Computed values

diamond cubic Si, In–Ni complex (In_Si–Niᵢ), charge -1, atom: Si with 3 Si at 2.32 to 2.33 Å and 1 In at 2.53 Å, 2.5 Å from the defect
functional: HSE06 ΔSCF on r2SCAN geometries
remark: such values missed their lab check; one k-point can split like atoms by about 0.3 eV; the frozen core may make Si's shifts 10 to 20% too large
ΔE_B(Si 2p) relative to the perfect crystal: -0.86 eV

Zn substituting for Hf near the a-HfO₂/a-In₃GaZn₂O₈ interface, 2.0 Å into the amorphous HfO2 from interface 1, at a site bonded to 8 O
functional: HSE06
remark: one site in one model; a metastable level; includes a wider rearrangement of the stack; involves a charge at which the stack's own anions bond to each other; this method missed its lab check
+1/0 CTL referenced to the VBM of amorphous In₃GaZn₂O₈: 0.69 eV
conduction band minimum of amorphous In₃GaZn₂O₈ minus the (+1/0) charge transition level: 1.57 eV
+1/0 CTL referenced to the VBM of amorphous HfO₂: 1.12 eV
conduction band minimum of amorphous HfO₂ minus the (+1/0) charge transition level: 4.43 eV

Al₂O₃-covered Si(001), Si atom (bonded to 2 O at 1.70 to 1.80 Å and 2 Si at 2.41 to 2.44 Å; 0.0 Å from the defect's centre; 0.1 Å into the Si from the interface) at a Si dangling bond (backed by two Si and one O) (charge +1; 0.1 Å into the Si from the interface) in a stack
functional: r2SCAN ΔSCF on HSE06 geometries
remark: atoms' shifts narrowly missed their lab check; one small model of the interface; the frozen core made Si's shifts 12% too large in test molecules
E_B(Si 2p, with defect) − E_B(Si 2p, same atom without defect): 1.91 eV

C interstitial near the nitrided SiO₂/4H-SiC interface on the polar faces, 0.6 Å into the amorphous SiO2 from interface 2, the C face, (000-1), of 4H-SiC against nitrided SiO2, bonded to 2 C at charge +2, bonded to 1 C + 3 Si at charge -2
functional: HSE06
remark: one site in one model; one charge is only metastable; includes a wider rearrangement of the stack; its depth differs with its charge; this method missed its lab check; includes rebonding
optical charge-transition level from charge -2 to -1, relative to the 4H-SiC VBM: 2.64 eV
reorganisation energy released in charge state -1 after vertical charge transition from -2: 1.81 eV
configuration-coordinate difference ΔQ between the -1 and -2 charge states: 7.9 amu^½ Å